Simulation summary

an isolated B⁰–Ne⁰ atom pair (lowest-lying state found, unrestricted orbitals) was studied in scalar-relativistic r2SCAN, where its ⟨S^2⟩ at 0.25 Å separation equals 3.75, its ⟨S^2⟩ at 0.3 Å separation equals 3.75, its ⟨S^2⟩ at 0.35 Å separation equals 3.75, its ⟨S^2⟩ at 0.4 Å separation equals 0.75, its ⟨S^2⟩ at 0.45 Å separation equals 0.75 and its ⟨S^2⟩ at 0.5 Å separation equals 0.75.
Within scalar-relativistic r2SCAN, an isolated Cl⁰–Cs⁰ atom pair (lowest-lying state found, unrestricted orbitals) is found to have a ⟨S^2⟩ at 1.2 Å separation of 2.00, a ⟨S^2⟩ at 1.3 Å separation of 2.00, a ⟨S^2⟩ at 1.4 Å separation of 0.00, a ⟨S^2⟩ at 1.5 Å separation of 0.00, a ⟨S^2⟩ at 1.6 Å separation of 0.00 and a ⟨S^2⟩ at 1.8 Å separation of 0.00.
Within scalar-relativistic r2SCAN, an isolated pair of neutral Ne and Tl atoms (lowest electronic state found, spin-unrestricted) is found to have a ⟨S^2⟩ at 2 Å separation of 0.75, a ⟨S^2⟩ at 2.2 Å separation of 0.75, a ⟨S^2⟩ at 2.4 Å separation of 0.75, a ⟨S^2⟩ at 2.6 Å separation of 0.75, a ⟨S^2⟩ at 2.8 Å separation of 0.75 and a ⟨S^2⟩ at 3 Å separation of 0.75.
Within scalar-relativistic r2SCAN, an isolated Br⁰–Au⁰ atom pair (lowest-lying state found, unrestricted orbitals) is found to have a ⟨S^2⟩ at 0.35 Å separation of 1.00, a ⟨S^2⟩ at 0.4 Å separation of 2.00, a ⟨S^2⟩ at 0.45 Å separation of 0.00, a ⟨S^2⟩ at 0.5 Å separation of 0.00, a ⟨S^2⟩ at 0.6 Å separation of 0.41 and a ⟨S^2⟩ at 0.7 Å separation of 0.42.
an isolated B⁰–Ga⁰ atom pair (lowest-lying state found, unrestricted orbitals) was studied in scalar-relativistic r2SCAN, where its ⟨S^2⟩ at 0.1 Å separation equals 0.00, its ⟨S^2⟩ at 0.125 Å separation equals 0.00, its ⟨S^2⟩ at 0.15 Å separation equals 0.00, its ⟨S^2⟩ at 0.2 Å separation equals 0.00, its ⟨S^2⟩ at 0.25 Å separation equals 0.00 and its ⟨S^2⟩ at 0.3 Å separation equals 0.00.
Within scalar-relativistic r2SCAN, an isolated Ta⁰–Os⁰ atom pair (lowest-lying state found, unrestricted orbitals) is found to have a ⟨S^2⟩ at 1.6 Å separation of 0.76, a ⟨S^2⟩ at 1.8 Å separation of 0.76 and a ⟨S^2⟩ at 2 Å separation of 0.77.
an isolated pair of neutral Ge and In atoms (lowest electronic state found, spin-unrestricted) was studied in scalar-relativistic r2SCAN, where its ⟨S^2⟩ at 0.3 Å separation equals 0.75, its ⟨S^2⟩ at 0.35 Å separation equals 1.75, its ⟨S^2⟩ at 0.4 Å separation equals 0.75, its ⟨S^2⟩ at 0.5 Å separation equals 0.75, its ⟨S^2⟩ at 0.6 Å separation equals 0.76 and its ⟨S^2⟩ at 0.7 Å separation equals 0.75.
an isolated Ca⁰–As⁰ atom pair (lowest-lying state found, unrestricted orbitals) was studied in scalar-relativistic r2SCAN, where its ⟨S^2⟩ at 0.2 Å separation equals 0.75, its ⟨S^2⟩ at 0.25 Å separation equals 0.76, its ⟨S^2⟩ at 0.3 Å separation equals 0.75, its ⟨S^2⟩ at 0.35 Å separation equals 0.75, its ⟨S^2⟩ at 0.4 Å separation equals 0.75 and its ⟨S^2⟩ at 0.45 Å separation equals 3.76.
Within scalar-relativistic r2SCAN, an isolated Se⁰–Zr⁰ atom pair (lowest-lying state found, unrestricted orbitals) is found to have a ⟨S^2⟩ at 1.3 Å separation of 6.01, a ⟨S^2⟩ at 1.4 Å separation of 6.01, a ⟨S^2⟩ at 1.5 Å separation of 2.01, a ⟨S^2⟩ at 1.6 Å separation of 2.01, a ⟨S^2⟩ at 1.8 Å separation of 2.01 and a ⟨S^2⟩ at 2 Å separation of 2.01.
Within scalar-relativistic r2SCAN, an isolated N⁰–Na⁰ atom pair (lowest-lying state found, unrestricted orbitals) is found to have a ⟨S^2⟩ at 0.3 Å separation of 2.02, a ⟨S^2⟩ at 0.35 Å separation of 2.03, a ⟨S^2⟩ at 0.4 Å separation of 2.02, a ⟨S^2⟩ at 0.45 Å separation of 2.03, a ⟨S^2⟩ at 0.5 Å separation of 2.00 and a ⟨S^2⟩ at 0.6 Å separation of 2.00.
Within scalar-relativistic r2SCAN, an isolated Tc⁰–Pt⁰ atom pair (lowest-lying state found, unrestricted orbitals) is found to have a ⟨S^2⟩ at 1.5 Å separation of 0.75, a ⟨S^2⟩ at 1.6 Å separation of 0.75, a ⟨S^2⟩ at 1.8 Å separation of 8.78, a ⟨S^2⟩ at 2 Å separation of 8.79 and a ⟨S^2⟩ at 2.2 Å separation of 8.80.
an isolated Sc⁰–Bi⁰ atom pair (lowest-lying state found, unrestricted orbitals) was studied in scalar-relativistic r2SCAN, where its ⟨S^2⟩ at 0.7 Å separation equals 2.02, its ⟨S^2⟩ at 0.8 Å separation equals 2.01, its ⟨S^2⟩ at 0.9 Å separation equals 2.00, its ⟨S^2⟩ at 1 Å separation equals 2.00, its ⟨S^2⟩ at 1.1 Å separation equals 2.01 and its ⟨S^2⟩ at 1.2 Å separation equals 2.01.
Within scalar-relativistic r2SCAN, an isolated Sc⁰–Ti⁰ atom pair (lowest-lying state found, unrestricted orbitals) is found to have a ⟨S^2⟩ at 1.8 Å separation of 0.77 and a ⟨S^2⟩ at 2 Å separation of 8.96.
an isolated Mg⁰–Tc⁰ atom pair (lowest-lying state found, unrestricted orbitals) was studied in scalar-relativistic r2SCAN, where its ⟨S^2⟩ at 0.2 Å separation equals 0.78, its ⟨S^2⟩ at 0.25 Å separation equals 0.75, its ⟨S^2⟩ at 0.3 Å separation equals 0.75, its ⟨S^2⟩ at 0.35 Å separation equals 0.76, its ⟨S^2⟩ at 0.4 Å separation equals 0.76 and its ⟨S^2⟩ at 0.45 Å separation equals 0.75.
an isolated pair of neutral Li and Ba atoms (lowest electronic state found, spin-unrestricted) was studied in scalar-relativistic r2SCAN, where its ⟨S^2⟩ at 0.1 Å separation equals 3.80, its ⟨S^2⟩ at 0.125 Å separation equals 3.75, its ⟨S^2⟩ at 0.15 Å separation equals 3.75, its ⟨S^2⟩ at 0.2 Å separation equals 3.75, its ⟨S^2⟩ at 0.25 Å separation equals 3.75 and its ⟨S^2⟩ at 0.3 Å separation equals 3.75.
Within scalar-relativistic r2SCAN, an isolated Sc⁰–Pd⁰ atom pair (lowest-lying state found, unrestricted orbitals) is found to have a ⟨S^2⟩ at 0.6 Å separation of 3.76, a ⟨S^2⟩ at 0.7 Å separation of 0.77, a ⟨S^2⟩ at 0.8 Å separation of 0.76, a ⟨S^2⟩ at 0.9 Å separation of 0.76, a ⟨S^2⟩ at 1 Å separation of 0.77 and a ⟨S^2⟩ at 1.1 Å separation of 0.77.
Within scalar-relativistic r2SCAN, an isolated He⁰–Ca⁰ atom pair (lowest-lying state found, unrestricted orbitals) is found to have a ⟨S^2⟩ at 0.25 Å separation of 2.00, a ⟨S^2⟩ at 0.3 Å separation of 2.00, a ⟨S^2⟩ at 0.35 Å separation of 2.00, a ⟨S^2⟩ at 0.4 Å separation of 2.00, a ⟨S^2⟩ at 0.45 Å separation of 2.01 and a ⟨S^2⟩ at 0.5 Å separation of 2.01.
an isolated Na⁰–Ru⁰ atom pair (lowest-lying state found, unrestricted orbitals) was studied in scalar-relativistic r2SCAN, where its ⟨S^2⟩ at 0.2 Å separation equals 1.16, its ⟨S^2⟩ at 0.25 Å separation equals 0.76, its ⟨S^2⟩ at 0.3 Å separation equals 0.76, its ⟨S^2⟩ at 0.35 Å separation equals 0.76, its ⟨S^2⟩ at 0.4 Å separation equals 0.76 and its ⟨S^2⟩ at 0.45 Å separation equals 0.75.
Within scalar-relativistic r2SCAN, an isolated Cr⁰–Cs⁰ atom pair (lowest-lying state found, unrestricted orbitals) is found to have a ⟨S^2⟩ at 0.3 Å separation of 0.76, a ⟨S^2⟩ at 0.35 Å separation of 0.76, a ⟨S^2⟩ at 0.4 Å separation of 4.76, a ⟨S^2⟩ at 0.45 Å separation of 0.76, a ⟨S^2⟩ at 0.5 Å separation of 0.76 and a ⟨S^2⟩ at 0.6 Å separation of 0.75.
an isolated K⁰–I⁰ atom pair (lowest-lying state found, unrestricted orbitals) was studied in scalar-relativistic r2SCAN, where its ⟨S^2⟩ at 0.6 Å separation equals 2.01, its ⟨S^2⟩ at 0.7 Å separation equals 2.01, its ⟨S^2⟩ at 0.8 Å separation equals 2.01, its ⟨S^2⟩ at 0.9 Å separation equals 2.00, its ⟨S^2⟩ at 1 Å separation equals 2.00 and its ⟨S^2⟩ at 1.1 Å separation equals 2.01.
an isolated K⁰–Tl⁰ atom pair (lowest-lying state found, unrestricted orbitals) was studied in scalar-relativistic r2SCAN, where its ⟨S^2⟩ at 0.7 Å separation equals 2.01, its ⟨S^2⟩ at 0.8 Å separation equals 2.01, its ⟨S^2⟩ at 0.9 Å separation equals 2.01, its ⟨S^2⟩ at 1 Å separation equals 2.01, its ⟨S^2⟩ at 1.1 Å separation equals 2.01 and its ⟨S^2⟩ at 1.2 Å separation equals 2.01.
Within scalar-relativistic r2SCAN, an isolated Si⁰–Ti⁰ atom pair (lowest-lying state found, unrestricted orbitals) is found to have a ⟨S^2⟩ at 0.15 Å separation of 2.02, a ⟨S^2⟩ at 0.2 Å separation of 2.02, a ⟨S^2⟩ at 0.25 Å separation of 2.01, a ⟨S^2⟩ at 0.3 Å separation of 2.83, a ⟨S^2⟩ at 0.35 Å separation of 2.00 and a ⟨S^2⟩ at 0.4 Å separation of 2.01.
an isolated Ga⁰–Xe⁰ atom pair (lowest-lying state found, unrestricted orbitals) was studied in scalar-relativistic r2SCAN, where its ⟨S^2⟩ at 0.3 Å separation equals 0.75, its ⟨S^2⟩ at 0.35 Å separation equals 0.75, its ⟨S^2⟩ at 0.4 Å separation equals 0.75, its ⟨S^2⟩ at 0.45 Å separation equals 8.75, its ⟨S^2⟩ at 0.5 Å separation equals 3.75 and its ⟨S^2⟩ at 0.6 Å separation equals 3.75.
an isolated Hf⁰–Os⁰ atom pair (lowest-lying state found, unrestricted orbitals) was studied in scalar-relativistic r2SCAN, where its ⟨S^2⟩ at 1.6 Å separation equals 0.12, its ⟨S^2⟩ at 1.8 Å separation equals 0.00 and its ⟨S^2⟩ at 2 Å separation equals 0.07.
an isolated O⁰–Ga⁰ atom pair (lowest-lying state found, unrestricted orbitals) was studied in scalar-relativistic r2SCAN, where its ⟨S^2⟩ at 0.9 Å separation equals 0.75, its ⟨S^2⟩ at 1 Å separation equals 0.75, its ⟨S^2⟩ at 1.1 Å separation equals 0.75, its ⟨S^2⟩ at 1.2 Å separation equals 0.75, its ⟨S^2⟩ at 1.3 Å separation equals 0.75 and its ⟨S^2⟩ at 1.4 Å separation equals 0.76.
Within scalar-relativistic r2SCAN, an isolated pair of neutral Mg and Si atoms (lowest electronic state found, spin-unrestricted) is found to have a ⟨S^2⟩ at 2.4 Å separation of 2.25.
Within scalar-relativistic r2SCAN, an isolated pair of neutral S and Tl atoms (lowest electronic state found, spin-unrestricted) is found to have a ⟨S^2⟩ at 2.2 Å separation of 0.76.
Within scalar-relativistic r2SCAN, an isolated Cu⁰–Sb⁰ atom pair (lowest-lying state found, unrestricted orbitals) is found to have a ⟨S^2⟩ at 1.3 Å separation of 2.01, a ⟨S^2⟩ at 1.4 Å separation of 2.01, a ⟨S^2⟩ at 1.5 Å separation of 2.01, a ⟨S^2⟩ at 1.6 Å separation of 2.01, a ⟨S^2⟩ at 1.8 Å separation of 2.01 and a ⟨S^2⟩ at 2 Å separation of 2.01.
an isolated Mg⁰–K⁰ atom pair (lowest-lying state found, unrestricted orbitals) was studied in scalar-relativistic r2SCAN, where its ⟨S^2⟩ at 0.4 Å separation equals 0.76, its ⟨S^2⟩ at 0.45 Å separation equals 3.76, its ⟨S^2⟩ at 0.5 Å separation equals 3.75, its ⟨S^2⟩ at 0.6 Å separation equals 3.75, its ⟨S^2⟩ at 0.7 Å separation equals 0.76 and its ⟨S^2⟩ at 0.8 Å separation equals 0.76.
Within scalar-relativistic r2SCAN, an isolated Na⁰–Kr⁰ atom pair (lowest-lying state found, unrestricted orbitals) is found to have a ⟨S^2⟩ at 3 Å separation of 0.75, a ⟨S^2⟩ at 3.25 Å separation of 0.75 and a ⟨S^2⟩ at 3.5 Å separation of 0.75.
an isolated pair of neutral Mg and Y atoms (lowest electronic state found, spin-unrestricted) was studied in scalar-relativistic r2SCAN, where its ⟨S^2⟩ at 1.1 Å separation equals 3.89, its ⟨S^2⟩ at 1.2 Å separation equals 3.85, its ⟨S^2⟩ at 1.3 Å separation equals 3.87, its ⟨S^2⟩ at 1.4 Å separation equals 3.89, its ⟨S^2⟩ at 1.5 Å separation equals 3.91 and its ⟨S^2⟩ at 1.6 Å separation equals 3.93.
Within scalar-relativistic r2SCAN, an isolated pair of neutral H and Hf atoms (lowest electronic state found, spin-unrestricted) is found to have a ⟨S^2⟩ at 1.3 Å separation of 1.21 and a ⟨S^2⟩ at 1.4 Å separation of 1.25.